First-principles data

1. a-In–Ga–Zn–O with cation ratio In:Ga:Zn = 1:1:2, Zn atom (bonded to 4 O; to 5 O without the defect; 2.95 Å from the defect) at interstitial H (charge -1; as H on metal; nearest metals Ga at 1.7 Å, In at 1.9 Å, Zn at 2.8 Å, Zn at 2.9 Å and Zn at 3.2 Å): LAK on r2SCAN geometries (remark: such values missed their lab check; a learned potential made the glass; usually not the lowest form at this charge) ⁶⁷Zn quadrupolar coupling constant C_Q 31.8 MHz
2. amorphous Ga-Zn-O with Ga:Zn = 1:2, Zn atom (bonded to 5 O; 3.45 Å from the defect) at an O vacancy (charge +2; the missing O was bonded to 1 Ga and 2 Zn; nearest metals Zn at 1.8 Å, Ga at 1.9 Å, Zn at 2.2 Å, Ga at 3.1 Å and Zn at 3.4 Å): LAK on r2SCAN geometries (remark: such values missed their lab check; a learned potential made the glass; includes a lasting rearrangement of the glass) ⁶⁷Zn quadrupolar coupling constant C_Q 20.6 MHz
3. amorphous Ga-Zn-O with Ga:Zn = 1:5, Zn atom (bonded to 4 O; 3.28 Å from the defect) at interstitial H (charge +1; as a hydroxyl; nearest metals Zn at 2.3 Å, Zn at 2.5 Å, Zn at 2.5 Å, Zn at 2.6 Å and Zn at 2.7 Å): HSE06 on r2SCAN geometries (remark: such values missed their lab check; a learned potential made the glass) ⁶⁷Zn quadrupolar coupling constant C_Q 24.5 MHz
4. a-In–Ga–Zn–O with cation ratio In:Ga:Zn = 2:1:3, Zn atom (bonded to 4 O; 2.85 Å from the defect) at interstitial H (charge -1; as a hydroxyl; nearest metals In at 2.5 Å, In at 2.5 Å, Zn at 2.9 Å, In at 2.9 Å and Zn at 3.0 Å): DFT-r2SCAN (remark: such values missed their lab check; a learned potential made the glass; metals trap two of the electrons, and in HSE06 such forms are almost never as stable as charge +1; includes a lasting rearrangement of the glass) ⁶⁷Zn quadrupolar coupling constant C_Q 40.9 MHz, EFG tensor asymmetry 0.17
5. amorphous Ga-Zn-O with Ga:Zn = 1:1, Zn atom (bonded to 4 O; 3.96 Å from the defect) (the lower in coupling of 2 such) at an O vacancy holding one H (charge +1; as H on metal; the missing O was bonded to 3 Ga; nearest metals Ga at 1.9 Å, Ga at 2.4 Å, Ga at 2.8 Å, Zn at 2.9 Å and Zn at 3.4 Å): DFT-r2SCAN (remark: such values missed their lab check; a learned potential made the glass) ⁶⁷Zn quadrupolar coupling constant C_Q -17.0 MHz, EFG tensor asymmetry 0.88
6. amorphous In-Ga-Zn oxide (In:Ga:Zn = 5:1:6), Zn atom (bonded to 4 O; 3.79 Å from the defect) at an O vacancy (charge +2; the missing O was bonded to 1 In and 3 Zn; nearest metals Zn at 2.2 Å, In at 2.3 Å, Zn at 2.3 Å, Zn at 2.9 Å and Zn at 3.7 Å): DFT-r2SCAN (remark: such values missed their lab check; a learned potential made the glass; includes a lasting rearrangement of the glass) ⁶⁷Zn quadrupolar coupling constant C_Q 17.0 MHz, EFG tensor asymmetry 0.17
7. amorphous In-Ga-Zn oxide (In:Ga:Zn = 3:2:1), Zn atom (neighbours O at 1.83, 1.91 and 2.05 Å; nearest metal Ga at 3.13 Å; 2.4 Å from the defect) at an O vacancy (charge +2; the missing O was bonded to 2 In, 1 Ga and 1 Zn; nearest metals In at 2.3 Å, In at 2.3 Å, Ga at 2.3 Å, Zn at 2.4 Å and Ga at 3.6 Å): LAK on r2SCAN geometries (remark: such values missed their lab check; a learned potential made the glass; includes a lasting rearrangement of the glass; the sign means little, as η is near 1) ⁶⁷Zn quadrupolar coupling constant C_Q 49.2 MHz, EFG tensor asymmetry 0.85
8. amorphous In-Zn-O with In:Zn = 1:3, Zn atom (bonded to 4 O; 4.00 Å from the defect) at an O vacancy (charge 0; the missing O was bonded to 2 In and 1 Zn; nearest metals In at 2.0 Å, In at 2.1 Å, Zn at 2.6 Å, Zn at 2.8 Å and Zn at 3.4 Å): DFT-r2SCAN (remark: such values missed their lab check; a learned potential made the glass; it may ionize in a larger cell) ⁶⁷Zn quadrupolar coupling constant C_Q 16.3 MHz, EFG tensor asymmetry 0.50
9. amorphous In-Zn-O with In:Zn = 1:2, Zn atom (bonded to 4 O; 2.55 Å from the defect) at an O vacancy holding two H (charge 0; as two H on metals; the missing O was bonded to 2 In and 2 Zn; nearest metals Zn at 1.9 Å, In at 2.4 Å, Zn at 2.6 Å, In at 2.8 Å and Zn at 3.0 Å): DFT-r2SCAN (remark: such values missed their lab check; a learned potential made the glass; the sign means little, as η is near 1) ⁶⁷Zn quadrupolar coupling constant C_Q -17.8 MHz, EFG tensor asymmetry 0.95
10. amorphous Ga-Zn-O with Ga:Zn = 5:1, Zn atom (bonded to 4 O; 3.97 Å from the defect) at an O vacancy holding two H (charge +2; as one H on metal and a hydroxyl; the missing O was bonded to 2 Ga and 1 Zn; nearest metals Ga at 1.8 Å, Ga at 2.1 Å, Zn at 2.5 Å, Ga at 2.9 Å and Ga at 3.1 Å): LAK on r2SCAN geometries (remark: such values missed their lab check; a learned potential made the glass; the sign means little, as η is near 1) ⁶⁷Zn quadrupolar coupling constant C_Q -28.3 MHz
11. a-In–Ga–Zn–O with cation ratio In:Ga:Zn = 2:1:2, Zn atom (bonded to 4 O; 3.48 Å from the defect) at an O vacancy with one H 2.9 Å away (charge -1; as H on metal; the missing O was bonded to 2 Ga and 1 Zn; the metals nearest to the vacant site are In at 2.1 Å, In at 2.1 Å, Zn at 2.2 Å, Zn at 3.3 Å and Ga at 3.4 Å): DFT-r2SCAN (remark: such values missed their lab check; a learned potential made the glass; it may ionize in a larger cell; metals trap two of the electrons, and in HSE06 such forms are almost never as stable as charge +1; includes a lasting rearrangement of the glass) ⁶⁷Zn quadrupolar coupling constant C_Q 20.7 MHz, EFG tensor asymmetry 0.81
12. amorphous In-Ga-Zn oxide (In:Ga:Zn = 1:2:1), Zn atom (bonded to 5 O; 2.81 Å from the defect) at an O vacancy holding two H (charge +2; as one H on metal and a hydroxyl; the missing O was bonded to 2 Ga and 1 Zn; nearest metals Ga at 1.7 Å, Zn at 2.1 Å, Ga at 2.9 Å, Ga at 3.1 Å and Zn at 3.3 Å): DFT-r2SCAN (remark: such values missed their lab check; a learned potential made the glass; includes a lasting rearrangement of the glass) ⁶⁷Zn quadrupolar coupling constant C_Q -7.3 MHz, EFG tensor asymmetry 0.52